formula, space group, case, theory, "spread in axial thermal expansivity (largest minus smallest) from 300 to 800 K, by molecular dynamics with a foundation-model potential [10⁻⁶/K]"
MgAuGa, P-62m, temperature: 800, PET-MAD, 29.4